hybrid DFT (HSE06) predicts that V(La)–Si(Al) in rhombohedral LaAlO₃ [R3̄c, #167] (ground-state structure at each charge state q) (remark: rough, as the host's stress is far from linear; the supercell may bias an open shell's anisotropy; not checked against measurements) has a change in charged-state formation energy at E_F = VBM, q = -1, hydrostatic ΔV/V = -1.5% of -122 meV, a change in charged-state formation energy at E_F = VBM, q = -1, hydrostatic ΔV/V = +1.5% of 112 meV, a change in defect formation energy at +2% biaxial strain in the (001) plane for charge state -1, with the Fermi level at the VBM of 160 meV and a change in defect formation energy at -1% strain under uniaxial stress along [100] for charge state -1, most favorable orientation, Fermi level at the VBM of -119 meV.
hybrid DFT (HSE06) gives V(N)–Mn(Ga) in α-GaN (ground-state structure at each charge state q) (remark: not checked against measurements) a change in charged-state formation energy at E_F = VBM, q = +1, hydrostatic ΔV/V = -1.5% of -22 meV, a change in charged-state formation energy at E_F = VBM, q = +1, hydrostatic ΔV/V = +1.5% of 7 meV, a change in defect formation energy at -2% biaxial strain in the (001) plane for charge state +1, with the Fermi level at the VBM of 125 meV, a change in defect formation energy at +2% biaxial strain in the (001) plane for charge state +1, with the Fermi level at the VBM of -96 meV, a change in defect formation energy at -1% strain under uniaxial stress along [100] for charge state +1, most favorable orientation, Fermi level at the VBM of 60 meV and a change in defect formation energy at +1% strain under uniaxial stress along [100] for charge state +1, most favorable orientation, Fermi level at the VBM of -7 meV.
hybrid DFT (HSE06) predicts that Rh on Ga's site in zinc-blende GaP [F-43m] (in its lowest form at each charge) (remark: the spin is unsure; not checked against measurements) has a change in charged-state formation energy at E_F = VBM, q = -1, hydrostatic ΔV/V = -1.5% of -20 meV, a change in charged-state formation energy at E_F = VBM, q = -1, hydrostatic ΔV/V = +1.5% of 19 meV, a strain-induced change in formation energy of the defect in charge state -1 with the Fermi level at the valence band maximum, most favourable orientation, (001) biaxial strain of -2% of -118 meV, a strain-induced change in formation energy of the defect in charge state -1 with the Fermi level at the valence band maximum, most favourable orientation, (001) biaxial strain of +2% of -114 meV, a change in defect formation energy at -1% strain under uniaxial stress along [110] for charge state -1, most favorable orientation, Fermi level at the VBM of -68 meV and a change in defect formation energy at +1% strain under uniaxial stress along [110] for charge state -1, most favorable orientation, Fermi level at the VBM of -28 meV.
hybrid DFT (HSE06) predicts that interstitial Mo in zinc-blende GaAs [F-43m] (in its lowest form at each charge) has a change in charged-state formation energy at E_F = VBM, q = +2, hydrostatic ΔV/V = -1.5% of 85 meV, a change in charged-state formation energy at E_F = VBM, q = +2, hydrostatic ΔV/V = +1.5% of -79 meV, a strain-induced change in formation energy of the defect in charge state +2 with the Fermi level at the valence band maximum, most favourable orientation, (001) biaxial strain of -2% of 269 meV, a strain-induced change in formation energy of the defect in charge state +2 with the Fermi level at the valence band maximum, most favourable orientation, (001) biaxial strain of +2% of 126 meV, a change in defect formation energy at -1% strain under uniaxial stress along [110] for charge state +2, most favorable orientation, Fermi level at the VBM of 140 meV and a change in defect formation energy at +1% strain under uniaxial stress along [110] for charge state +2, most favorable orientation, Fermi level at the VBM of 30 meV.
hybrid DFT (HSE06) predicts that Cd on In's site in zinc-blende InP [F-43m] (in its lowest form at each charge) has a change in charged-state formation energy at E_F = VBM, q = -1, hydrostatic ΔV/V = -1.5% of -2 meV, a change in charged-state formation energy at E_F = VBM, q = -1, hydrostatic ΔV/V = +1.5% of 1 meV, a change in defect formation energy at -2% biaxial strain in the (001) plane for charge state -1, with the Fermi level at the VBM of -81 meV, a change in defect formation energy at +2% biaxial strain in the (001) plane for charge state -1, with the Fermi level at the VBM of -130 meV, a strain-induced shift in formation energy for charge state q = -1 with E_F at the valence band maximum, uniaxial stress along [110], ε = -1% of -52 meV and a strain-induced shift in formation energy for charge state q = -1 with E_F at the valence band maximum, uniaxial stress along [110], ε = +1% of -32 meV.
hybrid DFT (HSE06) gives Ir on Ge's site in diamond-cubic Ge [Fd-3m] (in its lowest form at each charge) a formation energy relative to the unstrained crystal at -1.5% hydrostatic volume strain, defect charge 0 of -24 meV, a formation energy relative to the unstrained crystal at +1.5% hydrostatic volume strain, defect charge 0 of 23 meV, a formation energy relative to the unstrained crystal at -2% biaxial strain in the (001) plane, most stable orientation, defect charge 0 of -172 meV, a formation energy relative to the unstrained crystal at +2% biaxial strain in the (001) plane, most stable orientation, defect charge 0 of -36 meV, a strain-induced shift in formation energy for the lowest-energy defect orientation, uniaxial stress along [110], -1% strain, q = 0 of -36 meV and a strain-induced shift in formation energy for the lowest-energy defect orientation, uniaxial stress along [110], +1% strain, q = 0 of -46 meV.
hybrid DFT (HSE06) predicts that Mg(Hf)–Mg(Hf) in polar orthorhombic HfO₂ [Pca2₁, #29] (ground-state structure at each charge state q) (remark: not checked against measurements) has a change in charged-state formation energy at E_F = VBM, q = -2, hydrostatic ΔV/V = -1.5% of 89 meV, a change in charged-state formation energy at E_F = VBM, q = -2, hydrostatic ΔV/V = +1.5% of -98 meV, a change in defect formation energy at -2% biaxial strain in the (001) plane for charge state -2, with the Fermi level at the VBM of -138 meV, a change in defect formation energy at +2% biaxial strain in the (001) plane for charge state -2, with the Fermi level at the VBM of -40 meV, a strain-induced shift in formation energy for charge state q = -2 with E_F at the valence band maximum, uniaxial stress along [100], ε = -1% of -80 meV and a strain-induced shift in formation energy for charge state q = -2 with E_F at the valence band maximum, uniaxial stress along [100], ε = +1% of 65 meV.
hybrid DFT (HSE06) gives Sc(Si)–Ga(Si) in 4H-SiC (ground-state structure at each charge state q) (remark: the spin is unsure; not checked against measurements) a formation energy relative to the unstrained crystal at -1.5% hydrostatic volume strain, defect charge 0 of 285 meV, a formation energy relative to the unstrained crystal at +1.5% hydrostatic volume strain, defect charge 0 of -280 meV, a strain-induced shift in formation energy under -2% in-plane biaxial strain on (001), charge state q = 0 of 803 meV, a strain-induced shift in formation energy under +2% in-plane biaxial strain on (001), charge state q = 0 of -838 meV, a strain-induced shift in formation energy for the lowest-energy defect orientation, uniaxial stress along [100], -1% strain, q = 0 of 150 meV and a strain-induced shift in formation energy for the lowest-energy defect orientation, uniaxial stress along [100], +1% strain, q = 0 of -173 meV.